First-principles data

## dibarium ferrite (Ba2Fe2O5) (No. 5)
r2SCAN+rVV10 results
mass per unit volume: 5.44 g cm⁻³
energy above the convex hull of competing phases: 28 meV per atom
cohesion energy: 5.54 eV per atom

## KBaRu4Ge4 (No. 22)
DFT (r2SCAN) results
formation energy: -0.4 eV per atom

## Y2ZnGe (No. 119)
BEEF-vdW results
mass per unit volume: 5.55 g cm⁻³
density of states at the Fermi level: 0.83 per eV per atom

## AlSi4C4N (No. 156)
HSEsol results
formation energy: -0.5 eV per atom

## hafnium(IV) bromide (HfBr4) (No. 13)
HSEsol results
magnetization M: 0.0 μB/atom

## RbNa2SbS4 (No. 121)
r2SCAN+rVV10 results
magnetization M: 0.0 μB/atom

## P8S19 (No. 146)
r2SCAN+D4 results
energy above the convex hull of competing phases: 173 meV per atom

## MoPtAl6 (No. 129)
DFT (r2SCAN) results
calculated band-gap energy: 0.0 eV